Formula; Symmetry; Case; Theory; Remark; Result
SrGaSiH; P3m1, trigonal; -2.4% isotropic strain within the (101̄0) plane; rev-vdW-DF2; doubtful: the gap is so narrow that the bands may be inverted; hole conductivity effective mass (directional harmonic mean) 0.534 mₑ
Ag₂ZnGeS₂Se₂; Fmm2, orthorhombic; -; r2SCAN; -; theoretical bandgap 0.42 eV